Computed values

Calculations on Ti3CN2 (Immm, orthorhombic) with r²SCAN yield a free-carrier plasma energy without interband screening of 6.30 eV, a smallest principal Drude plasma energy ħω_p of 5.50 eV, an energy of the lowest plasmon mode of 12.28 eV, a −ε1/ε2 at 633 nm of 0.01, a solar absorptance αs (opaque) of 41 % and a VLT (10 nm film) of 59 %.